Relaxed structures from a DFT study of a Si vacancy near the interface of pseudomorphic Si on Si0.75Ge0.25(001)

They can include metastable forms and reference structures, such as a clean host or a free molecule. Learned potentials proposed many of the starting structures, and made any amorphous part.

A periodic cell (Ge30Si209, charge -3, net moment 1 μB), relaxed in r2SCAN:
239
Lattice="12.287 0 0 0 12.287 0 0 0 32.6992" pbc="T T T"
Si 7.973 0.641 0.718
Si 11.659 1.9 0.722
Si 3.055 3.097 0.743
Si 6.728 4.361 0.721
Ge 10.421 5.559 0.742
Si 5.506 8.043 0.747
Ge 9.184 9.267 0.748
Ge 0.608 10.446 0.732
Si 4.295 11.711 0.747
Si 1.835 6.795 0.754
Ge 12.264 0.063 2.135
Si 3.68 1.264 2.109
Ge 7.357 2.499 2.111
Si 11.052 3.696 2.121
Si 2.421 4.937 2.088
Si 6.147 6.203 2.08
Si 9.824 7.419 2.133
Si 4.891 9.88 2.128
Si 8.525 11.127 2.127
Si 1.234 8.617 2.154
Si 7.972 6.822 3.448
Si 1.865 0.649 3.484
Si 5.5 1.859 3.494
Si 9.232 3.093 3.492
Si 0.588 4.351 3.461
Ge 4.279 5.587 3.468
Si 11.663 8.015 3.488
Si 3.063 9.3 3.518
Si 6.709 10.521 3.512
Ge 10.352 11.738 3.556
Ge 8.6 4.964 4.842
Si 12.276 6.174 4.847
Si 7.349 8.648 4.795
Si 11.05 9.843 4.843
Si 6.113 0.077 4.91
Ge 1.196 2.49 4.854
Ge 4.9 3.7 4.909
Si 3.641 7.444 4.851
Si 2.509 11.169 4.897
Si 9.726 1.319 4.968
Si 10.469 5.547 6.235
Si 1.827 6.777 6.202
Ge 5.521 8.036 6.212
Ge 9.19 9.227 6.217
Ge 0.615 10.495 6.215
Si 11.624 1.87 6.255
Si 3.019 3.085 6.278
Si 6.785 4.333 6.263
Si 4.288 11.9 6.333
Si 7.849 0.798 6.355
Si 12.266 0.047 7.617
Si 11.066 3.71 7.611
Si 2.462 4.95 7.567
Si 6.117 6.152 7.576
Si 9.793 7.349 7.594
Si 1.219 8.598 7.553
Ge 4.917 9.962 7.602
Ge 8.557 11.152 7.618
Si 3.756 1.47 7.82
Si 7.169 2.62 7.828
Si 1.847 0.625 8.928
Si 9.205 3.098 8.934
Si 0.647 4.288 8.946
Si 4.395 5.228 8.895
Si 7.957 6.742 8.933
Ge 11.665 7.988 8.956
Ge 3.061 9.158 8.965
Si 6.709 10.621 9.03
Si 10.451 11.706 8.983
Si 5.189 2.906 9.643
Ge 6.071 0.354 10.282
Si 9.793 1.244 10.312
Si 1.271 2.439 10.31
Si 8.572 4.902 10.303
Si 0.047 6.114 10.312
Ge 3.757 7.166 10.286
Ge 7.355 8.653 10.301
Si 11.052 9.857 10.345
Si 2.426 11.059 10.307
Si 3.263 2.952 11.46
Si 6.685 4.09 11.456
Si 8.002 0.595 11.709
Ge 11.691 1.795 11.66
Ge 10.438 5.547 11.652
Si 1.877 6.668 11.687
Si 5.564 7.87 11.689
Si 9.223 9.229 11.698
Si 0.632 10.411 11.68
Ge 4.308 11.649 11.67
Si 2.565 4.774 12.926
Si 6.162 5.961 12.932
Si 3.639 1.21 13.019
Si 7.419 2.459 13.005
Si 9.798 7.38 13.039
Si 1.279 8.552 13.004
Ge 11.072 3.671 13.082
Ge 4.93 9.738 13.061
Si 8.62 11.049 13.059
Si 0.018 12.222 13.065
Si 0.724 4.243 14.345
Si 1.86 0.548 14.404
Ge 5.538 1.811 14.377
Si 9.188 3.077 14.427
Si 4.328 5.465 14.355
Si 7.963 6.683 14.353
Ge 11.683 7.985 14.386
Si 3.062 9.147 14.435
Si 6.796 10.405 14.425
Si 10.462 11.628 14.412
Si 3.71 7.301 15.75
Si 7.383 8.536 15.743
Ge 9.822 1.205 15.786
Ge 1.254 2.409 15.788
Si 4.933 3.674 15.776
Si 8.605 4.906 15.78
Ge 0.062 6.076 15.764
Si 11.069 9.824 15.8
Si 2.465 11.007 15.773
Si 6.148 12.232 15.779
Si 6.768 4.284 17.136
Si 10.451 5.487 17.139
Si 5.542 7.95 17.113
Si 9.22 9.168 17.121
Si 0.628 10.422 17.148
Si 4.304 11.633 17.131
Si 7.959 0.568 17.16
Si 11.677 1.822 17.18
Si 3.12 3.054 17.158
Si 1.902 6.726 17.158
Si 3.705 1.197 18.497
Si 7.373 2.434 18.496
Si 11.06 3.664 18.516
Si 2.479 4.885 18.517
Si 6.154 6.123 18.495
Si 9.851 7.341 18.49
Si 1.252 8.575 18.496
Si 4.923 9.792 18.484
Si 8.601 11.011 18.493
Si 0.012 12.261 18.512
Si 8 6.739 19.849
Si 11.689 7.966 19.849
Si 1.857 0.599 19.858
Si 5.538 1.823 19.861
Si 9.213 3.049 19.861
Si 0.623 4.285 19.862
Si 4.317 5.514 19.866
Si 3.086 9.197 19.856
Si 6.76 10.413 19.852
Si 10.445 11.643 19.851
Si 9.831 1.204 21.211
Si 1.235 2.442 21.215
Si 4.923 3.669 21.218
Si 8.603 4.898 21.213
Si 0.008 6.13 21.216
Si 3.695 7.358 21.218
Si 7.38 8.579 21.213
Si 11.067 9.809 21.21
Si 2.469 11.043 21.213
Si 6.152 12.264 21.21
Si 7.99 0.6 22.571
Si 11.674 1.832 22.567
Si 3.074 3.067 22.572
Si 6.762 4.291 22.574
Si 10.446 5.521 22.568
Si 1.848 6.753 22.572
Si 5.536 7.977 22.573
Si 9.221 9.205 22.569
Si 0.62 10.437 22.567
Si 4.307 11.666 22.57
Si 3.688 1.224 23.926
Si 7.375 2.448 23.927
Si 11.059 3.679 23.925
Si 2.458 4.911 23.928
Si 6.145 6.136 23.93
Si 9.831 7.364 23.927
Si 1.23 8.598 23.927
Si 4.919 9.824 23.927
Si 8.605 11.05 23.929
Si 0.001 12.281 23.925
Si 1.841 0.62 25.282
Si 5.528 1.846 25.283
Si 9.214 3.072 25.284
Si 0.611 4.305 25.283
Si 4.298 5.532 25.285
Si 7.986 6.759 25.286
Si 11.671 7.99 25.284
Si 3.071 9.221 25.282
Si 6.758 10.446 25.284
Si 10.444 11.677 25.286
Si 6.139 0.004 26.639
Si 9.828 1.235 26.644
Si 1.226 2.466 26.641
Si 4.911 3.691 26.64
Si 8.595 4.916 26.642
Si 12.281 6.149 26.642
Si 3.68 7.379 26.638
Si 7.369 8.604 26.641
Si 11.055 9.835 26.642
Si 2.454 11.067 26.638
Si 7.978 0.628 27.995
Si 11.67 1.863 28.001
Si 3.068 3.09 27.998
Si 6.748 4.313 27.999
Si 10.435 5.54 27.998
Si 1.836 6.776 27.997
Si 5.521 7.999 27.993
Si 9.209 9.231 27.998
Si 0.61 10.46 27.995
Si 4.292 11.689 27.997
Si 4.905 9.844 29.348
Si 12.285 0.019 29.352
Si 3.679 1.249 29.356
Si 7.36 2.47 29.355
Si 11.052 3.706 29.364
Si 2.452 4.937 29.354
Si 6.126 6.159 29.353
Si 9.815 7.385 29.351
Si 1.222 8.621 29.355
Si 8.591 11.077 29.354
Si 1.836 0.641 30.714
Si 5.516 1.87 30.72
Si 9.199 3.092 30.711
Si 0.613 4.333 30.717
Si 4.285 5.56 30.722
Si 7.962 6.786 30.705
Si 11.658 8.007 30.701
Si 3.066 9.24 30.714
Si 6.741 10.471 30.706
Si 10.437 11.706 30.703
Si 8.559 4.939 32.05
Si 11.039 9.855 32.037
Si 6.131 0.024 32.072
Si 9.821 1.255 32.073
Si 1.222 2.487 32.071
Si 4.891 3.716 32.078
Si 0.01 6.186 32.069
Si 3.672 7.407 32.089
Si 7.327 8.626 32.059
Si 2.477 11.093 32.064

A periodic cell (Ge30Si209, charge -3, net moment 1 μB), relaxed in r2SCAN:
239
Lattice="12.287 0 0 0 12.287 0 0 0 32.6992" pbc="T T T"
Si 7.958 0.597 0.718
Si 11.626 1.864 0.737
Si 3.035 3.052 0.739
Si 6.714 4.312 0.719
Si 1.814 6.732 0.727
Si 5.497 7.987 0.729
Ge 0.585 10.404 0.741
Si 4.274 11.667 0.745
Ge 10.4 5.507 0.753
Ge 9.173 9.19 0.765
Ge 12.228 0.025 2.146
Si 3.656 1.22 2.108
Ge 7.337 2.452 2.115
Si 2.391 4.887 2.079
Si 6.133 6.152 2.075
Si 1.203 8.537 2.123
Si 4.872 9.814 2.099
Si 8.521 11.068 2.108
Si 11.009 3.65 2.154
Si 9.784 7.331 2.179
Ge 4.257 5.54 3.439
Si 1.833 0.614 3.484
Si 5.482 1.8 3.489
Si 9.185 3.033 3.542
Si 0.564 4.305 3.466
Si 7.929 6.698 3.512
Si 11.65 7.947 3.49
Si 3.032 9.208 3.463
Si 6.706 10.434 3.458
Ge 10.313 11.696 3.574
Si 3.618 7.38 4.833
Si 7.34 8.581 4.781
Si 11.046 9.79 4.824
Si 2.464 11.064 4.81
Si 6.132 12.263 4.839
Ge 1.149 2.453 4.878
Ge 4.867 3.664 4.879
Si 12.239 6.108 4.869
Si 9.645 1.254 5.02
Ge 8.479 4.816 4.988
Si 1.811 6.726 6.207
Ge 5.51 7.964 6.186
Ge 9.204 9.15 6.184
Ge 0.606 10.465 6.197
Si 4.271 11.743 6.159
Si 11.565 1.837 6.273
Si 3.019 3.043 6.251
Si 10.42 5.465 6.262
Si 7.74 0.728 6.413
Si 6.614 4.096 6.467
Si 1.225 8.581 7.541
Si 0.066 0.058 7.608
Si 3.978 1.338 7.553
Si 2.428 4.899 7.588
Si 6.099 6.103 7.579
Si 9.796 7.3 7.588
Ge 4.956 9.911 7.553
Ge 8.628 11.085 7.557
Si 10.909 3.628 7.667
Si 6.515 2.204 8.181
Si 2.02 0.702 8.853
Si 0.566 4.283 8.938
Si 7.963 6.683 8.926
Ge 11.666 7.989 8.944
Ge 3.058 9.253 8.93
Si 8.946 2.967 8.954
Si 4.294 5.495 8.954
Si 6.813 10.469 8.969
Si 10.507 11.71 8.958
Ge 6.321 0.259 10.052
Si 5.144 3.604 10.085
Si 9.86 1.254 10.302
Si 1.352 2.485 10.255
Si 8.593 4.871 10.299
Si 0.051 6.134 10.311
Ge 3.712 7.359 10.328
Ge 7.409 8.577 10.299
Si 11.09 9.875 10.328
Si 2.467 11.15 10.26
Si 3.248 3.097 11.532
Ge 4.403 11.798 11.524
Ge 11.774 1.823 11.625
Ge 10.447 5.571 11.645
Si 8.066 0.626 11.681
Si 6.762 4.328 11.656
Si 1.861 6.748 11.699
Si 5.578 7.962 11.705
Si 9.257 9.256 11.687
Si 0.675 10.471 11.652
Si 3.715 1.283 12.977
Si 7.434 2.49 12.995
Si 2.559 4.891 12.978
Si 9.828 7.419 13.04
Si 1.294 8.63 13.007
Ge 4.983 9.883 13.003
Ge 11.112 3.695 13.056
Si 6.186 6.137 13.064
Si 8.647 11.085 13.052
Si 0.059 12.263 13.05
Si 1.913 0.598 14.363
Ge 5.573 1.864 14.389
Si 9.219 3.111 14.404
Si 0.727 4.3 14.363
Si 4.338 5.543 14.406
Si 8.016 6.783 14.416
Ge 11.705 8.043 14.39
Si 3.11 9.236 14.393
Si 6.829 10.469 14.427
Si 10.495 11.673 14.397
Ge 9.845 1.244 15.776
Ge 1.29 2.449 15.769
Si 4.954 3.724 15.787
Si 8.633 4.942 15.774
Ge 0.074 6.133 15.773
Si 3.73 7.393 15.755
Si 7.413 8.62 15.78
Si 11.087 9.878 15.802
Si 2.5 11.066 15.757
Si 6.175 12.282 15.789
Si 6.795 4.324 17.138
Si 10.469 5.527 17.143
Si 5.565 8.003 17.128
Si 9.248 9.231 17.144
Si 0.656 10.471 17.134
Si 4.328 11.675 17.133
Si 7.987 0.612 17.164
Si 11.707 1.857 17.164
Si 3.141 3.092 17.159
Si 1.92 6.787 17.156
Si 0.031 0.011 18.506
Si 3.722 1.233 18.5
Si 7.394 2.472 18.5
Si 11.084 3.696 18.509
Si 2.498 4.929 18.507
Si 6.172 6.16 18.495
Si 9.862 7.38 18.493
Si 1.264 8.622 18.496
Si 4.939 9.835 18.495
Si 8.62 11.062 18.512
Si 11.702 7.998 19.849
Si 1.873 0.627 19.858
Si 5.556 1.85 19.862
Si 9.237 3.077 19.859
Si 0.643 4.317 19.856
Si 4.334 5.541 19.864
Si 8.014 6.77 19.852
Si 3.098 9.228 19.86
Si 6.776 10.446 19.862
Si 10.468 11.679 19.858
Si 6.161 0.003 21.217
Si 9.845 1.232 21.215
Si 1.247 2.468 21.212
Si 4.933 3.691 21.218
Si 8.616 4.921 21.211
Si 0.018 6.154 21.212
Si 3.703 7.38 21.217
Si 7.387 8.603 21.217
Si 11.075 9.833 21.212
Si 2.476 11.068 21.216
Si 8.001 0.616 22.573
Si 11.687 1.85 22.568
Si 3.085 3.08 22.572
Si 6.773 4.305 22.572
Si 10.458 5.536 22.567
Si 1.857 6.765 22.572
Si 5.543 7.991 22.574
Si 9.229 9.219 22.571
Si 0.628 10.45 22.569
Si 4.315 11.68 22.574
Si 0.004 0.003 23.926
Si 3.689 1.232 23.928
Si 7.378 2.457 23.928
Si 11.063 3.689 23.926
Si 2.46 4.918 23.929
Si 6.147 6.144 23.929
Si 9.834 7.373 23.927
Si 1.232 8.605 23.928
Si 4.92 9.832 23.928
Si 8.606 11.058 23.93
Si 1.843 0.617 25.285
Si 5.53 1.844 25.284
Si 9.218 3.072 25.283
Si 0.615 4.303 25.285
Si 4.301 5.53 25.285
Si 7.989 6.758 25.285
Si 11.673 7.989 25.285
Si 3.073 9.219 25.284
Si 6.759 10.445 25.286
Si 10.447 11.675 25.285
Si 9.822 1.227 26.643
Si 1.219 2.456 26.643
Si 4.905 3.682 26.64
Si 8.592 4.909 26.64
Si 12.278 6.142 26.642
Si 3.677 7.371 26.639
Si 7.365 8.598 26.641
Si 11.051 9.829 26.642
Si 2.449 11.058 26.641
Si 6.133 12.284 26.642
Si 7.973 0.612 27.996
Si 11.662 1.84 28.002
Si 3.061 3.069 27.998
Si 6.744 4.295 27.996
Si 10.431 5.522 27.995
Si 1.833 6.757 27.997
Si 5.517 7.984 27.994
Si 9.204 9.215 27.998
Si 0.605 10.441 27.998
Si 4.286 11.673 28.001
Si 6.117 6.135 29.349
Si 9.806 7.363 29.348
Si 3.663 1.226 29.361
Si 7.347 2.449 29.355
Si 11.038 3.68 29.359
Si 2.438 4.91 29.353
Si 1.213 8.596 29.356
Si 4.895 9.822 29.351
Si 8.581 11.056 29.356
Si 12.269 12.278 29.358
Si 1.817 0.609 30.72
Si 5.503 1.839 30.72
Si 9.187 3.061 30.709
Si 0.596 4.294 30.713
Si 4.275 5.523 30.713
Si 7.956 6.753 30.701
Si 11.648 7.972 30.7
Si 3.055 9.207 30.715
Si 6.733 10.441 30.709
Si 10.422 11.667 30.714
Si 8.543 4.902 32.05
Si 11.021 9.804 32.047
Si 9.801 1.221 32.074
Si 1.194 2.451 32.079
Si 4.874 3.679 32.077
Si 12.269 6.138 32.062
Si 3.658 7.36 32.077
Si 7.319 8.586 32.055
Si 2.455 11.055 32.068
Si 6.113 12.277 32.074

A periodic cell (Ge30Si209, charge -3, net moment 1 μB), relaxed in r2SCAN:
239
Lattice="12.287 0 0 0 12.287 0 0 0 32.6992" pbc="T T T"
Si 8.015 0.615 0.715
Si 11.711 1.877 0.736
Si 3.093 3.071 0.74
Si 6.772 4.333 0.719
Si 5.54 8.013 0.726
Ge 9.234 9.234 0.731
Ge 0.668 10.426 0.73
Si 4.332 11.688 0.743
Ge 10.484 5.529 0.763
Si 1.873 6.776 0.754
Ge 0.069 0.043 2.14
Si 3.728 1.243 2.11
Ge 7.409 2.473 2.111
Si 2.454 4.911 2.079
Si 6.188 6.181 2.064
Si 9.873 7.399 2.136
Si 4.927 9.842 2.106
Si 8.584 11.089 2.105
Si 11.134 3.668 2.158
Si 1.291 8.602 2.162
Ge 4.309 5.569 3.433
Si 8.013 6.789 3.435
Si 1.943 0.639 3.531
Si 5.551 1.828 3.488
Si 9.291 3.063 3.493
Si 0.686 4.301 3.526
Si 11.719 7.992 3.49
Si 3.117 9.296 3.535
Si 6.76 10.457 3.46
Ge 10.438 11.687 3.507
Ge 8.63 4.937 4.84
Si 3.669 7.408 4.831
Si 7.388 8.606 4.784
Si 11.124 9.827 4.844
Si 6.182 12.284 4.84
Si 9.87 1.261 4.905
Ge 4.923 3.694 4.87
Si 0.026 6.146 4.851
Si 2.623 11.177 4.948
Ge 1.368 2.463 4.989
Si 7.99 0.675 6.189
Si 6.792 4.271 6.224
Si 10.49 5.515 6.227
Si 1.849 6.772 6.2
Ge 5.548 7.963 6.189
Ge 9.246 9.188 6.189
Ge 0.688 10.519 6.227
Si 11.707 1.848 6.275
Si 4.439 11.936 6.389
Si 3.258 3.029 6.465
Si 7.062 2.355 7.554
Si 10.981 3.656 7.606
Si 2.43 4.937 7.567
Si 6.112 6.082 7.575
Si 9.807 7.314 7.578
Si 1.239 8.602 7.552
Ge 4.973 9.907 7.553
Ge 8.641 11.103 7.587
Si 0.16 0.091 7.669
Si 4.491 1.603 8.16
Si 9.026 2.986 8.866
Si 0.576 4.285 8.936
Si 4.256 5.487 8.944
Si 7.955 6.687 8.908
Ge 11.661 7.992 8.943
Ge 3.055 9.272 8.947
Si 2.121 0.747 8.951
Si 6.783 10.469 8.989
Si 10.535 11.71 8.959
Ge 5.973 0.169 10.059
Si 4.742 3.473 10.075
Si 8.488 4.825 10.244
Si 9.739 1.211 10.266
Si 1.219 2.457 10.298
Si 12.275 6.114 10.304
Ge 3.669 7.348 10.327
Ge 7.366 8.56 10.298
Si 11.037 9.854 10.336
Si 2.388 11.125 10.315
Si 6.601 4.177 11.519
Si 7.873 0.602 11.579
Ge 11.623 1.805 11.632
Ge 10.353 5.525 11.617
Si 3.025 3.092 11.659
Si 1.795 6.727 11.697
Si 5.524 7.927 11.706
Si 9.195 9.23 11.685
Si 0.594 10.434 11.674
Ge 4.281 11.666 11.654
Si 3.607 1.233 13.015
Si 7.324 2.441 12.956
Si 6.093 6.034 12.98
Si 9.748 7.377 13.023
Si 1.218 8.594 13.02
Si 8.533 11.08 12.996
Si 12.247 12.243 13.046
Ge 11.011 3.679 13.067
Si 2.432 4.901 13.051
Ge 4.897 9.786 13.083
Si 1.81 0.57 14.385
Ge 5.485 1.83 14.39
Si 9.111 3.081 14.384
Si 0.609 4.288 14.404
Si 4.27 5.512 14.405
Si 7.92 6.716 14.368
Ge 11.623 7.998 14.387
Si 3.019 9.173 14.438
Si 6.763 10.435 14.431
Si 10.386 11.653 14.369
Ge 9.763 1.223 15.762
Ge 1.208 2.427 15.784
Si 4.887 3.697 15.789
Si 8.55 4.911 15.764
Ge 12.271 6.115 15.806
Si 3.665 7.346 15.782
Si 7.346 8.569 15.754
Si 11.001 9.853 15.777
Si 2.418 11.035 15.767
Si 6.109 12.254 15.788
Si 6.726 4.301 17.142
Si 5.508 7.979 17.129
Si 9.179 9.19 17.129
Si 0.574 10.442 17.128
Si 4.261 11.652 17.131
Si 7.92 0.589 17.163
Si 11.626 1.833 17.165
Si 3.074 3.069 17.161
Si 10.382 5.5 17.152
Si 1.852 6.748 17.173
Si 3.67 1.214 18.499
Si 7.341 2.453 18.501
Si 11.022 3.675 18.513
Si 2.443 4.901 18.52
Si 6.121 6.143 18.5
Si 9.803 7.36 18.497
Si 1.208 8.602 18.495
Si 4.889 9.818 18.493
Si 8.566 11.033 18.498
Si 12.256 12.275 18.502
Si 11.654 7.975 19.849
Si 1.821 0.608 19.852
Si 5.508 1.834 19.862
Si 9.185 3.058 19.865
Si 0.59 4.292 19.86
Si 4.287 5.525 19.867
Si 7.964 6.754 19.86
Si 3.05 9.212 19.856
Si 6.73 10.431 19.86
Si 10.415 11.654 19.854
Si 9.81 1.214 21.214
Si 1.212 2.45 21.213
Si 4.902 3.681 21.219
Si 8.583 4.91 21.215
Si 12.273 6.139 21.214
Si 3.671 7.371 21.216
Si 7.354 8.595 21.22
Si 11.042 9.818 21.212
Si 2.444 11.057 21.213
Si 6.13 12.28 21.216
Si 7.974 0.605 22.575
Si 11.658 1.835 22.568
Si 3.057 3.069 22.57
Si 6.747 4.295 22.575
Si 10.431 5.525 22.569
Si 1.831 6.755 22.571
Si 5.515 7.983 22.575
Si 9.203 9.209 22.573
Si 0.601 10.439 22.567
Si 4.288 11.671 22.571
Si 3.68 1.229 23.927
Si 7.369 2.453 23.929
Si 11.052 3.683 23.925
Si 2.451 4.914 23.927
Si 6.138 6.141 23.93
Si 9.824 7.368 23.928
Si 1.223 8.601 23.927
Si 4.91 9.83 23.928
Si 8.597 11.055 23.932
Si 12.281 12.284 23.926
Si 1.839 0.616 25.282
Si 5.526 1.842 25.284
Si 9.214 3.07 25.285
Si 0.611 4.301 25.282
Si 4.297 5.527 25.284
Si 7.985 6.755 25.286
Si 11.669 7.986 25.284
Si 3.069 9.216 25.283
Si 6.755 10.443 25.286
Si 10.442 11.674 25.287
Si 6.147 0.002 26.641
Si 9.836 1.234 26.645
Si 1.234 2.462 26.64
Si 4.92 3.687 26.64
Si 8.605 4.914 26.643
Si 0.003 6.146 26.642
Si 3.691 7.375 26.637
Si 7.379 8.601 26.641
Si 11.063 9.832 26.642
Si 2.462 11.063 26.638
Si 7.993 0.619 27.998
Si 11.683 1.854 28.001
Si 3.08 3.077 27.995
Si 6.764 4.3 28
Si 10.45 5.53 27.999
Si 1.852 6.763 27.994
Si 5.538 7.985 27.993
Si 9.223 9.221 27.999
Si 0.623 10.45 27.994
Si 4.305 11.677 27.997
Si 0.02 0.01 29.35
Si 1.246 8.61 29.35
Si 4.931 9.831 29.344
Si 3.701 1.238 29.355
Si 7.386 2.461 29.36
Si 11.076 3.697 29.366
Si 2.474 4.924 29.351
Si 6.153 6.144 29.355
Si 9.84 7.377 29.352
Si 8.617 11.069 29.356
Si 1.862 0.623 30.711
Si 5.543 1.851 30.719
Si 9.233 3.075 30.718
Si 0.642 4.318 30.718
Si 4.313 5.536 30.717
Si 7.998 6.763 30.708
Si 11.69 7.993 30.699
Si 3.097 9.218 30.705
Si 6.77 10.454 30.703
Si 10.468 11.691 30.706
Si 11.087 9.842 32.036
Si 6.166 0.006 32.071
Si 9.865 1.239 32.083
Si 1.258 2.47 32.069
Si 4.928 3.695 32.078
Si 8.61 4.919 32.064
Si 0.048 6.175 32.069
Si 3.703 7.381 32.078
Si 7.365 8.607 32.051
Si 2.521 11.073 32.053

A periodic cell (Ge30Si209, charge -2), relaxed in r2SCAN:
239
Lattice="12.287 0 0 0 12.287 0 0 0 32.6992" pbc="T T T"
Si 7.975 0.64 0.718
Si 11.662 1.898 0.722
Si 3.057 3.096 0.743
Si 6.731 4.359 0.721
Ge 10.424 5.558 0.742
Si 5.508 8.041 0.747
Ge 9.187 9.265 0.748
Ge 0.61 10.445 0.732
Si 4.298 11.709 0.746
Si 1.838 6.793 0.753
Ge 12.267 0.062 2.136
Si 3.683 1.263 2.108
Ge 7.359 2.498 2.111
Si 11.055 3.695 2.12
Si 2.423 4.936 2.088
Si 6.15 6.202 2.08
Si 9.827 7.418 2.133
Si 4.894 9.879 2.128
Si 8.527 11.126 2.127
Si 1.237 8.616 2.153
Si 7.974 6.821 3.448
Si 1.867 0.647 3.483
Si 5.502 1.858 3.494
Si 9.235 3.091 3.491
Si 0.591 4.35 3.461
Ge 4.282 5.585 3.468
Si 11.666 8.014 3.488
Si 3.065 9.299 3.517
Si 6.711 10.52 3.511
Ge 10.354 11.737 3.555
Ge 8.603 4.963 4.841
Si 12.279 6.174 4.847
Si 7.351 8.648 4.795
Si 11.052 9.842 4.843
Si 6.115 0.076 4.91
Ge 1.198 2.488 4.854
Ge 4.902 3.699 4.909
Si 3.643 7.443 4.85
Si 2.51 11.168 4.897
Si 9.728 1.319 4.968
Si 10.47 5.547 6.235
Si 1.829 6.776 6.202
Ge 5.522 8.035 6.212
Ge 9.191 9.227 6.217
Ge 0.616 10.495 6.215
Si 11.625 1.87 6.254
Si 3.021 3.085 6.277
Si 6.787 4.332 6.262
Si 4.289 11.899 6.333
Si 7.851 0.797 6.354
Si 12.267 0.047 7.617
Si 11.066 3.71 7.61
Si 2.463 4.949 7.568
Si 6.119 6.151 7.576
Si 9.794 7.349 7.594
Si 1.22 8.597 7.553
Ge 4.917 9.961 7.602
Ge 8.558 11.152 7.618
Si 3.757 1.469 7.82
Si 7.17 2.619 7.827
Si 1.848 0.625 8.928
Si 9.205 3.098 8.933
Si 0.647 4.288 8.947
Si 4.397 5.226 8.895
Si 7.957 6.743 8.933
Ge 11.665 7.988 8.956
Ge 3.062 9.157 8.964
Si 6.709 10.623 9.029
Si 10.451 11.706 8.983
Si 5.19 2.902 9.643
Ge 6.07 0.355 10.285
Si 9.793 1.244 10.312
Si 1.271 2.439 10.311
Si 8.572 4.902 10.302
Si 0.046 6.114 10.312
Ge 3.757 7.165 10.286
Ge 7.355 8.655 10.3
Si 11.052 9.857 10.345
Si 2.426 11.058 10.307
Si 3.262 2.951 11.461
Si 6.684 4.091 11.456
Si 8.002 0.597 11.71
Ge 11.69 1.795 11.661
Ge 10.437 5.547 11.652
Si 1.876 6.668 11.687
Si 5.563 7.871 11.689
Si 9.222 9.229 11.697
Si 0.631 10.411 11.68
Ge 4.306 11.649 11.671
Si 2.564 4.775 12.926
Si 6.159 5.962 12.933
Si 3.636 1.211 13.02
Si 7.418 2.46 13.006
Si 9.796 7.38 13.038
Si 1.277 8.553 13.004
Ge 11.069 3.672 13.081
Ge 4.929 9.739 13.061
Si 8.618 11.05 13.06
Si 0.017 12.223 13.065
Si 0.721 4.244 14.345
Si 1.857 0.549 14.405
Ge 5.536 1.813 14.378
Si 9.187 3.078 14.428
Si 4.326 5.466 14.355
Si 7.96 6.684 14.353
Ge 11.681 7.986 14.386
Si 3.06 9.149 14.435
Si 6.794 10.406 14.425
Si 10.46 11.629 14.412
Si 3.708 7.302 15.75
Si 7.381 8.538 15.743
Ge 9.82 1.206 15.786
Ge 1.251 2.411 15.789
Si 4.93 3.675 15.777
Si 8.603 4.907 15.781
Ge 0.06 6.077 15.764
Si 11.067 9.825 15.8
Si 2.463 11.008 15.774
Si 6.145 12.234 15.78
Si 6.765 4.285 17.137
Si 10.449 5.488 17.138
Si 5.54 7.951 17.114
Si 9.217 9.169 17.121
Si 0.625 10.423 17.148
Si 4.301 11.634 17.132
Si 7.957 0.569 17.16
Si 11.675 1.823 17.18
Si 3.117 3.055 17.158
Si 1.899 6.727 17.158
Si 3.703 1.199 18.498
Si 7.371 2.436 18.497
Si 11.057 3.666 18.517
Si 2.477 4.886 18.517
Si 6.151 6.124 18.496
Si 9.849 7.343 18.49
Si 1.249 8.576 18.496
Si 4.921 9.793 18.485
Si 8.598 11.013 18.493
Si 0.009 12.262 18.512
Si 7.997 6.74 19.849
Si 11.686 7.966 19.85
Si 1.854 0.6 19.858
Si 5.535 1.824 19.861
Si 9.21 3.05 19.861
Si 0.62 4.286 19.862
Si 4.315 5.514 19.866
Si 3.083 9.198 19.856
Si 6.758 10.414 19.853
Si 10.442 11.645 19.851
Si 9.829 1.206 21.211
Si 1.233 2.443 21.215
Si 4.921 3.67 21.219
Si 8.601 4.9 21.213
Si 0.006 6.131 21.216
Si 3.693 7.359 21.218
Si 7.378 8.581 21.213
Si 11.065 9.81 21.21
Si 2.468 11.045 21.213
Si 6.151 12.266 21.211
Si 7.988 0.6 22.571
Si 11.672 1.832 22.567
Si 3.072 3.067 22.572
Si 6.76 4.292 22.575
Si 10.445 5.521 22.568
Si 1.846 6.753 22.572
Si 5.534 7.977 22.573
Si 9.219 9.205 22.569
Si 0.618 10.437 22.566
Si 4.305 11.666 22.57
Si 3.687 1.225 23.926
Si 7.374 2.449 23.927
Si 11.058 3.68 23.925
Si 2.457 4.912 23.928
Si 6.144 6.137 23.93
Si 9.83 7.365 23.927
Si 1.229 8.599 23.927
Si 4.918 9.825 23.927
Si 8.604 11.05 23.929
Si 0.001 12.282 23.926
Si 1.841 0.62 25.282
Si 5.527 1.845 25.283
Si 9.213 3.072 25.284
Si 0.611 4.305 25.283
Si 4.297 5.532 25.285
Si 7.986 6.759 25.285
Si 11.67 7.99 25.284
Si 3.07 9.221 25.281
Si 6.757 10.445 25.284
Si 10.444 11.676 25.286
Si 6.14 0.004 26.639
Si 9.829 1.236 26.645
Si 1.227 2.467 26.641
Si 4.912 3.691 26.639
Si 8.596 4.916 26.642
Si 12.282 6.15 26.642
Si 3.681 7.38 26.637
Si 7.37 8.605 26.641
Si 11.056 9.835 26.642
Si 2.455 11.067 26.638
Si 7.978 0.627 27.996
Si 11.671 1.862 28.001
Si 3.068 3.089 27.998
Si 6.749 4.312 27.999
Si 10.435 5.539 27.998
Si 1.837 6.775 27.997
Si 5.521 7.999 27.992
Si 9.21 9.23 27.998
Si 0.612 10.459 27.995
Si 4.293 11.688 27.997
Si 4.907 9.843 29.347
Si 0 0.019 29.351
Si 3.681 1.248 29.356
Si 7.362 2.47 29.355
Si 11.054 3.706 29.364
Si 2.454 4.936 29.354
Si 6.127 6.159 29.352
Si 9.816 7.385 29.351
Si 1.224 8.621 29.355
Si 8.593 11.077 29.354
Si 1.838 0.639 30.713
Si 5.517 1.869 30.72
Si 9.201 3.091 30.711
Si 0.615 4.332 30.716
Si 4.287 5.559 30.722
Si 7.964 6.785 30.704
Si 11.66 8.006 30.701
Si 3.068 9.238 30.713
Si 6.743 10.47 30.705
Si 10.439 11.704 30.702
Si 8.562 4.938 32.05
Si 11.041 9.855 32.038
Si 6.133 0.023 32.071
Si 9.823 1.254 32.073
Si 1.225 2.486 32.071
Si 4.894 3.715 32.078
Si 0.012 6.186 32.069
Si 3.674 7.406 32.088
Si 7.33 8.625 32.06
Si 2.479 11.092 32.064
